First-principles data

Task: estimate the hybrid DFT (HSE06) result for a neutral aluminum-site vacancy (VAl) (site 1 of 4) in AgAl₇ (space group P4/mmm) (32-atom cell).
Answer: density of states within about 0.4 eV of the Fermi level 0.330 states/eV per atom

Q: What does DFT (r2SCAN) give for SmFeO₃ (space group Pnma)?
A: The density of states within about 0.4 eV of the Fermi level is 0.639 states/eV per atom, the spin polarisation near the Fermi level is 68.89 % and the largest spin moment on one atom is 5.011 μB.

Q: What does rVV10 give for Hf₂TaSn₂Se₁₀ (space group C2/m)?
A: The density of states within about 0.4 eV of the Fermi level is 0.280 states/eV per atom.

Task: estimate the DFT (r2SCAN) result for a substitutional potassium impurity at the barium site (KBa) (8-fold site) in Ba₃Mn₂S₆ (space group Fmmm) (1 in 9).
Answer: density of states within about 0.4 eV of the Fermi level 0.358 states/eV per atom, spin polarisation near the Fermi level 69.37 %, net spin moment of the cell 24.17 μB and largest spin moment on one atom 3.818 μB